RPBE-D3//r2SCAN+rVV10 gives SiH3 adsorbed on α-cristobalite SiO2(101) with 4.9 × 10¹⁴ single silanols per cm² (coverage 0.61 per nm², intact) (remark: the same calculation in r2SCAN+rVV10 missed its lab check) an Ead (negative values indicate attraction to the surface) of -0.21 eV.